Calculated properties

Within r2SCAN, In3IrO6 (R-3) (remark: doubtful: the gap is so narrow that the bands may be inverted) is found to have a directionally averaged hole effective mass (harmonic mean) of 2.062 m_0.